DFT results

At the DFT-r2SCAN level, H interstitial near the amorphous Al$_2$O$_3$/amorphous InGaZn$_4$O$_7$ interface (on the a-Al$_2$O$_3$ side, 1.5 Å from interface 2, bonds: 1 O at charge +1, 2 In at charge -1) (remark: one site in one model; one charge is only metastable; its depth differs with its charge; the same calculation in HSE06 missed its lab check) shows a (+1/-1) charge transition level above the VBM of amorphous InGaZn$_4$O$_7$ of 2.37 eV.